Simulation summary

boundary diffusion of the substitutional-Ru/Rh-site-vacancy pair along the Σ3 (111) symmetric tilt boundary with [1-10] tilt axis in CsCl-type RhAl by DFT (r2SCAN) (remark: not checked against measurements) → migration barrier along [1-10] 2.84 eV, migration barrier along [11-2] 2.84 eV, minimum migration barrier over directions, relative to the bulk value -1.41 eV, migration barrier in the easiest direction minus the bulk's, plus the segregation energy -1.47 eV
interphase-boundary diffusion of Mg along coincidence-matched Cu(111)/Al-terminated α-Al2O3(0001), 13:4 lattice match, 13.9° rotation, strains of -4.2% and -4.2% in Al2O3 by RPBE (remark: the same calculation in r2SCAN missed its lab check; an idealized interface; metastable, as the host can rebuild around the defect; the cell's two interfaces act on each other across the thin layer) → segregation energy, E_seg, with respect to the most stable bulk site in Cu (negative for attraction) -2.08 eV
MgO in Fm-3m, C on O's site, net spin 2 μB at charge +2 and 3 μB at charge +1 by HISS (remark: one charge is never the lowest (negative U); a lower electronic state was found; such values missed their lab check) → photon energy of vertical emission on electron capture at charge +2, if radiative 0.80 eV, E_opt (vertical), hole photoionization to the valence band from charge +2 7.01 eV
bare bixbyite Sc2O3(111) surface, ligand transfer O* + SF4 → O-SF3* + F*, which hands F to a top Sc atom (originally bonded to 5 O), surface unit cell of 1.67 nm² by HSE06-D3(BJ)//r2SCAN+rVV10 (remark: not checked against measurements; a barrierless path may exist; the ligand ends on another atom) → activation energy from the adsorbed state 0.04 eV, transition state energy with respect to the separated reactants -0.95 eV, reverse barrier 0.88 eV
tetragonal Al3Nb in I4/mmm, point defect N_i, ground-state configuration, N adjacent to 5 Al and 1 Nb, N2 gas as the N reservoir by RPBE on rescaled r2SCAN geometries (remark: not checked against measurements) → E_sol (no ZPE) 1.11 eV, energy of solution corrected for zero-point vibrations using r2SCAN frequencies 1.13 eV
first intermediate in the aqueous cleavage of the Si-N bond of SiCl(OH)2-NHSiH3 (a cluster model of nitride with leftover Cl) by F⁻, 3 further explicit waters, etchant at 1 mol/L, associative path; at this point: adduct by B3LYP-D4/C-PCM → d(Si–N) for the bond to the leaving group 1.714 Å, new Si–F bond length 1.704 Å, entering group–reaction centre–leaving group bond angle 93 °
a single Co adatom at an A step (with a square microfacet) of Ag(111) by r2SCAN+rVV10 (remark: this method missed its lab check on metal adatoms) → adsorption energy at the step foot, relative to the free atom (negative = bound) -3.321 eV
H/Si(110) (H-capped everywhere but the reacting site), band of the antisymmetric Si-H stretch of SiH3 bonded to Ge (one mode per cell) at the reacting site after the step Si2H6(g) → SiH3* + SiH3* (at two bonded surface atoms (bare Si and bare Ge)), 1.3 nm² supercell by DFT-PBEsol (remark: the product may have lower forms) → mean length of the bonds involved in the stretch 1.501 Å
the gas-phase ligand exchange Ti(CH3)Cl3 + Al(N(CH3)2)3 → Ti(N(CH3)2)Cl3 + Al(N(CH3)2)2(CH3) by ωB97X-D3(BJ) → Ti-N bond length in the first product (bond formed by the reaction) 1.81 Å, MBO(Ti–N) for the new bond in the first product 1.24, q_Hirshfeld(Ti) in product 1 0.43 e, new Al–C bond length in the second product 1.95 Å, Al–C Mayer bond order in the second product (new bond) 1.10, Hirshfeld charge on Al in the second product 0.57 e
cubic O3Y2, point defect Sb_Y, 6-fold O-coordinated Y site, mean distance 2.28 Å, total magnetic moment 1 μB for q = +1 and 0 μB for q = 0 by DFT (r2SCAN) (remark: one charge is never the lowest (negative U); such values missed their lab check) → relaxation energy in charge state +1, from the equilibrium geometry of charge state 0 1.25 eV, Huang–Rhys factor S for relaxation in charge state +1 from the geometry of charge state 0 33, effective phonon energy at charge +1, +1/0 configuration coordinate 33 meV, relaxation energy in charge state 0, from the equilibrium geometry of charge state +1 1.31 eV, Huang–Rhys factor S for relaxation in charge state 0 from the geometry of charge state +1 35, effective phonon energy at charge 0, +1/0 configuration coordinate 33 meV
atomic nitrogen incorporated interstitially just below the Si-terminated (10-12) facet of TaSi2, N coverage 4.9 atoms/nm² (5 per cell), most weakly bound atom at its most stable subsurface site within 2.15 Å of the surface, the rest staying adsorbed by r2SCAN+rVV10 on rescaled rev-vdW-DF2 geometries (remark: the same calculation in rev-vdW-DF2 missed its lab check on pure metals) → energy referenced to nitrogen adsorbed on the surface 0.50 eV
orthorhombic RhSi in Pnma, vacancy-mediated Fe diffusion, replacing rhodium, paired with a rhodium vacancy, b the shortest and c the longest axis by DFT (r2SCAN) → QTAIM (Bader) net atomic charge of Fe at the saddle point 0.04 e, magnetic moment of Fe at the transition state 2.01 μB, relaxation volume at the saddle point 0.1 Å^3, shortest Fe-Si interatomic distance at the saddle point 2.33 Å, shortest Fe-Rh interatomic distance at the saddle point 2.62 Å
surface reaction SiH2I2* → SiH2I* + I* on silicon-terminated Mo3Si(110) precovered with 3.0 CO/nm², 1.35 nm² surface supercell by rev-vdW-DF2 (remark: this method missed its lab check on clean surfaces' barriers; it may split as it lands) → intrinsic activation energy of the surface step, from the adsorbed reactant 0.16 eV
hydroxylated α-cristobalite SiO2(101) (4.9 OH/nm², single silanols), etch step (*O)TiF3 + H2O(g) → *OH + TiF3(OH)(g) (H2O breaking the last Ti-O back bond; once the site has reacted with 2 HF; Ti in place of the reacting Si atom; the site also has a dative bond to *OH), 1.63 nm² supercell by RPBE//r2SCAN+rVV10 (remark: r2SCAN+rVV10 missed its lab check on barriers; a higher saddle may lie on the way; the saddle covers only a later part of the step; the saddle covers only part of the step) → reverse activation barrier with respect to the adsorbed final state 1.10 eV
cubic C in Fd-3m, point defect Pt_C, spin state with total moment 0 μB for defect charge 0 and 1 μB for defect charge -1, metastable form of the defect at charge -1 by DD-r2SCAN (remark: the spin is unsure) → (0/1−) defect level above the top of the valence band 4.10 eV, (0/1−) defect level below the bottom of the conduction band 1.49 eV
indium gallium oxide (amorphous, 1 In per 1 Ga), In atom (bonded to 5 O; 3.11 Å from the defect) at an O vacancy holding one H (charge +1; as H on metal; the missing O was bonded to 3 In and 1 Ga; nearest metals In at 2.5 Å, In at 2.5 Å, In at 2.7 Å, Ga at 2.7 Å and In at 3.0 Å) by LAK on r2SCAN geometries (remark: such values missed their lab check, which had only other elements; a learned potential made the glass; includes a lasting rearrangement of the glass; the sign means little, as η is near 1) → ¹¹⁵In quadrupolar coupling constant C_Q 156 MHz
neutral aqueous hydrolysis of Si(OH)2F–OSi(OH)3 (a cluster mimicking SiO2) at the Si–O bond, in neat water with 6 additional explicit waters, associative route by ωB97M-V/C-PCM//B3LYP-D4 (remark: this method missed its lab check) → Gibbs free energy of activation ΔG‡ at 25 °C for the greatest climb from the reactants or any previously reached minimum 48.8 kJ/mol, log10 k (Eyring, per bond, k in s⁻¹, 25 °C, pure water) 4.2
ordered Hf0.5Zr0.5O2 in Pc, (W_Hf–H_i) defect complex, polar o-phase, Hf/Zr on alternating (001) planes, q = -2, defect point group C1 by PBEsol at r2SCAN's lattice → H–W bond length at the defect 1.724 Å
cubic NiSi2 in Fm-3m, C at a vacancy of Ni near Ni on Si's site by DFT (r2SCAN) (remark: not checked against measurements; the real crystal may never be dilute in its defects; may not be converged with the cell's size; may depend on the cell's size) → formation energy referenced to C substituting for Si -0.71 eV
2H-MoS2 in P6_3/mmc, (O_S–Se_S) defect complex, 2H polytype, at the measured lattice, charge 0, C1 symmetry, local vibrational mode: the 4th highest of 4, mostly of atoms other than the defect's O, in a phonon gap by DFT (r2SCAN) (remark: its lab check passed, but had no case like this) → vibrational frequency in the harmonic approximation 252 cm-1
rutile GeO2 in P4_2/mnm, diffusion of the S_O-V_O complex, path: the lowest for long-range travel within one plane, charge +2 by DFT-PBEsol (remark: a rival form or path lies close; not checked against measurements) → lowest eigenvalue of the saddle-point elastic dipole tensor relative to the orientation-averaged ground state (positive for lattice expansion) -0.8 eV, second-largest eigenvalue of the migration dipole tensor P_sad − ⟨P_gs⟩, ground state averaged over its orientations, positive sign for dilation 5.5 eV, maximum eigenvalue of the elastic dipole difference P_saddle − ⟨P_gs⟩, with ⟨ ⟩ the average over orientations (positive = expansive) 7.5 eV
bare Cu(111), Cl atom (bonded to C; one of 2 alike) of intact adsorbed CCl4, coverage 1.14 per nm² by RPBE ΔSCF on r2SCAN+rVV10 geometries (remark: its lab check passed, but had no case like this; at best metastable, as a reacted form is lower; a charge-transfer final state, so the main line may lie higher) → Cl 2p3/2 core-level binding energy relative to E_F (calibrated against one experimental peak) 200.00 eV
gallium zinc oxide (amorphous, 5 Ga per 1 Zn), O atom (bonded to 3 Ga at 1.87 to 1.95 Å), melt-quench model no. 5, without defects by r2SCAN with semicore states (remark: such values missed their lab check; a learned potential made the glass) → ¹⁷O quadrupolar coupling constant C_Q 5.72 MHz
cubic AlAs, point defect Cu_Al, charge -2, atom: Al with 4 As at 2.41 to 2.48 Å, 4.0 Å from the defect by PBEsol ΔSCF on r2SCAN geometries (remark: such values missed their lab check, which had only other elements; one k-point can split like atoms by about 0.3 eV) → Al 2p binding energy shift with respect to the pristine bulk -0.70 eV
monoclinic HfO2, (Lu_Hf–Ta_Hf) defect complex, charge +1, spin 1/2, about C1 symmetry, nucleus: Lu with 7 O at 2.15 to 2.33 Å, part of the defect, 2.33 Å from the atom with the most spin by hybrid DFT (HSE06) (remark: the isotropic part lacks core polarization) → smallest-magnitude principal ¹⁷⁵Lu hyperfine value -21.3 MHz, principal ¹⁷⁵Lu hyperfine value (middle in size) -22.4 MHz, principal ¹⁷⁵Lu hyperfine value (largest in size) -24.3 MHz
tetragonal Al3Ru2 in I4/mmm, isolated 0.66 nm thick (101) slab, 11 atomic planes, both surfaces truncated at the Al plane 0.58 Å above the next Al plane by DFT (r2SCAN) (remark: not checked against measurements) → energy per atom relative to the bulk crystal at 0 K (excess atoms referenced to Al metal) 0.458 eV atom⁻¹, surface energy per nominal area at 0 K (excess atoms referenced to Al metal) 1.80 J m-2
short-circuited Pt(111)/wurtzite Al0.67Sc0.33N(0001)/Pt(111) capacitor, 8 cation planes thick, ordered alloy (minority cations in zigzag chains), epitaxially strained fcc Pt, ideally abrupt interfaces, single polar domain, Ru as the top electrode's first atomic plane, P up, toward the top interface by LDA on r2SCAN+rVV10 geometries (remark: the same calculation in HSE06 missed its lab check) → φ_Bn at the interface where P points from the electrode into the film 1.48 eV, φ_Bn at the interface where P points from the film into the electrode 1.47 eV, φ_Bp at the interface where P points from the electrode into the film 1.27 eV, hole barrier Φ_h at the interface with positive bound polarization charge 1.28 eV
indium zinc oxide (amorphous, 1 In per 5 Zn), Zn atom (with a share of the trapped electrons; neighbours O at 2.01, 2.07 and 2.09 Å; nearest metal Zn at 2.61 Å; 1.6 Å from the defect) at an O vacancy (charge 0; the missing O was bonded to 4 Zn; nearest metals Zn at 1.6 Å, Zn at 1.7 Å, Zn at 1.8 Å, Zn at 2.0 Å and Zn at 3.4 Å) by DFT (r2SCAN) (remark: a learned potential made the glass) → gain ΔN_s in sphere-integrated s-state occupation, referenced to the same atom in the defect-free system 0.06
C2H5 on the Ru(0001) surface at a 2,4-dimethylpentadienyl precoverage of 1.3 nm⁻², 1.59 nm² cell, dmpd: 2,4-dimethylpentadienyl by r2SCAN+rVV10//rev-vdW-DF2 (remark: the same calculation in rev-vdW-DF2 missed its lab check on clean surfaces) → E_f (vs. CH4(g), H2(g)) 0.90 eV
α-Al2O3, (C_Al–Ge_Al) defect complex, q = -1, S = 1/2, approximately C3 symmetry by hybrid DFT (HSE06) (remark: this charge is never the stable one) → total spin population on the Al atoms 0.02 electrons, total spin population on the C atoms 0.03 electrons, total spin population on the Ge atoms 0.46 electrons, total spin population on the O atoms 0.49 electrons
gallium zinc oxide (amorphous, 1 Ga per 2 Zn), Zn atom (bonded to 4 O; to 5 O without the defect; 3.79 Å from the defect) at interstitial H (charge -1; as a hydroxyl; nearest metals Zn at 2.4 Å, Zn at 2.4 Å, Ga at 2.5 Å, Zn at 2.9 Å and Zn at 3.1 Å) by HSE06 on r2SCAN geometries (remark: such values missed their lab check; a learned potential made the glass; metals trap two of the electrons, and in HSE06 such forms are almost never as stable as charge +1; includes a lasting rearrangement of the glass) → ⁶⁷Zn quadrupolar coupling constant C_Q -16.3 MHz
Sr adatom on a free-standing 1T-HfSe2 monolayer containing a single top-layer Se vacancy by HSE06+rVV10 on r2SCAN+rVV10 geometries (remark: not checked against measurements; may not be converged; assumes that the spin changes freely) → out-of-plane diffusion barrier across the sheet from the top side, from the landing site 3.30 eV, through-sheet diffusion barrier from below, starting at the landing site 2.71 eV